Simulation summary

formula; case; method; remark; result
amorphous InGaZnO4 (cooled at 3 K/ps); "In atom (bonded to 7 O; 2.92 Å from the defect) at interstitial H (charge -1; as a hydroxyl; nearest metals Zn at 2.5 Å, Ga at 2.7 Å, Ga at 2.8 Å, Zn at 2.8 Å and In at 2.9 Å)"; DFT-r2SCAN; "such values missed their lab check, which had only other elements; a learned potential made the glass; metals trap two of the electrons, and in HSE06 such forms are almost never as stable as charge +1"; "QCC C_Q for In-115 -126 MHz; asymmetry parameter of the nuclear quadrupole interaction 0.47"
am-In₂O₃; "In atom (bonded to 5 O; to 6 O without the defect; 2.14 Å from the defect) at an O vacancy (charge 0; the missing O was bonded to 4 In; nearest metals In at 1.6 Å, In at 2.1 Å, In at 2.1 Å and In at 2.7 Å)"; HSE06 on r2SCAN geometries; "such values missed their lab check, which had only other elements; a learned potential made the glass; it may ionize in a larger cell"; QCC C_Q for In-115 177 MHz
amorphous In-Zn-O with In:Zn = 5:1; "In atom (bonded to 6 O; 3.72 Å from the defect) at interstitial H (charge -1; as H on metal; nearest metals Zn at 1.6 Å, In at 1.9 Å, In at 2.9 Å, Zn at 3.1 Å and In at 3.5 Å)"; DFT-r2SCAN; "such values missed their lab check, which had only other elements; a learned potential made the glass; usually not the lowest form at this charge"; "QCC C_Q for In-115 253 MHz; asymmetry parameter of the nuclear quadrupole interaction 0.34"
amorphous In-Ga-Zn oxide (In:Ga:Zn = 2:1:1); In atom (bonded to 6 O at 2.08 to 2.24 Å), defect-free, quenched sample 1; DFT-r2SCAN; "such values missed their lab check, which had only other elements; a learned potential made the glass"; "QCC C_Q for In-115 204 MHz; asymmetry parameter of the nuclear quadrupole interaction 0.88"